the reactant complex of the gas-phase oxidative addition IrCl3 + HI → IrHCl3I, triplet by PBE0-D3(BJ)//ωB97X-D3(BJ) (remark: not checked against measurements; strong spin-orbit coupling is left out) → enthalpy relative to the separated reactants at 298 K -77.8 kJ/mol
V_As near the Al₀.₂₅Ga₀.₇₅As/GaAs(001) interface, with the Al₀.₂₅Ga₀.₇₅As pseudomorphic, 0.7 Å into the GaAs from interface 1, at a site bonded to 4 Ga, Fermi level at the VBM of GaAs, against grey As by r2SCAN (remark: one site in one model; the defect moves or rebonds away from this site; not converged with the cell's size; not checked against measurements) → defect formation energy in charge state -2 4.92 eV, defect formation energy in charge state -3 5.44 eV
interstitial H near the interface of orthorhombic HfO2(100) on amorphous SiO2, 1.9 Å into the amorphous SiO2 from interface 1, bonded to 1 O at charge +1, bonded to 1 Si at charge -1, Fermi level at the VBM of orthorhombic HfO2, against H2 molecules by HSE06 (remark: one site in one model; not checked against measurements) → defect formation energy in charge state +1 -3.97 eV
pristine m-WO₃(001) after substitution of S for 0.9 O/nm², 1.08 nm² cell by r²SCAN+rVV10 → average Bader charge on added S atoms coordinated to 1 W -0.49 e, mean S-W bond distance for added S coordinated to 1 W 2.116 Å